Q: What does r2SCAN+rVV10 give for GdO in R-3m?
A: The maximum magnetic moment on an individual atom is 6.89 Bohr magnetons, the μ0M is 0.00 T and the lowest energy among non-FM spin configurations, referenced to FM is -44 meV per magnetic atom.

Task: estimate the r2SCAN+rVV10 result for Tl7TcP8O16F16 in C2/m (remark: the magnetic order is undecided).
Answer: maximum magnetic moment on an individual atom 3.07 Bohr magnetons, μ0M 0.06 T and lowest energy among non-FM spin configurations, referenced to FM 0.0 meV per magnetic atom

Task: estimate the r2SCAN+U+rVV10 result for Ni5O6 in #8.
Answer: maximum magnetic moment on an individual atom 1.66 Bohr magnetons, μ0M 0.00 T and lowest energy among non-FM spin configurations, referenced to FM -99 meV per magnetic atom

Task: estimate the r2SCAN result for TaMoS4 in Pmma.
Answer: maximum magnetic moment on an individual atom 0.27 Bohr magnetons, μ0M 0.00 T and lowest energy among non-FM spin configurations, referenced to FM -13 meV per magnetic atom

Task: estimate the r2SCAN result for NaTiVO4 in Pnma.
Answer: maximum magnetic moment on an individual atom 1.39 Bohr magnetons, μ0M 0.00 T and lowest energy among non-FM spin configurations, referenced to FM -6 meV per magnetic atom

Task: estimate the r2SCAN result for Ag24GaSi7O32 in #146.
Answer: maximum magnetic moment on an individual atom 0.28 Bohr magnetons, μ0M 0.12 T, Fermi-level spin polarization magnitude 38 % and lowest energy among non-FM spin configurations, referenced to FM 5 meV per magnetic atom

Task: estimate the r2SCAN result for CrTiO4 in #65.
Answer: maximum magnetic moment on an individual atom 1.84 Bohr magnetons, μ0M 0.39 T, Fermi-level spin polarization magnitude 100 % and lowest energy among non-FM spin configurations, referenced to FM 24 meV per magnetic atom

Task: estimate the r2SCAN result for U2Zr7C5N4 in Immm.
Answer: maximum magnetic moment on an individual atom 0.57 Bohr magnetons, μ0M 0.00 T, Fermi-level spin polarization magnitude 0.00 % and lowest energy among non-FM spin configurations, referenced to FM -15 meV per magnetic atom

Task: estimate the r2SCAN+rVV10 result for Cs5Na4Te4 in #139.
Answer: maximum magnetic moment on an individual atom 0.09 Bohr magnetons, μ0M 0.02 T and Fermi-level spin polarization magnitude 44 %

Q: What does r2SCAN give for Ti2Ir2Au2Al in #38 (remark: the magnetic order is undecided)?
A: The maximum magnetic moment on an individual atom is 0.67 Bohr magnetons, the μ0M is 0.00 T, the Fermi-level spin polarization magnitude is 0.00 % and the lowest energy among non-FM spin configurations, referenced to FM is 0.0 meV per magnetic atom.

Task: estimate the r2SCAN+U result for Mn2InTaO6 in R3.
Answer: maximum magnetic moment on an individual atom 4.24 Bohr magnetons, μ0M 0.00 T and lowest energy among non-FM spin configurations, referenced to FM -12.8 meV per magnetic atom

Q: What does r2SCANh give for MnF2 (manganese(II) fluoride) in #60?
A: The maximum magnetic moment on an individual atom is 4.23 Bohr magnetons, the μ0M is 0.00 T and the lowest energy among non-FM spin configurations, referenced to FM is -24 meV per magnetic atom.
In the lab, MnF2 (rutile, P42/mnm) shows an ordered moment of 4.98 μB (for Mn, extrapolated to 0 K).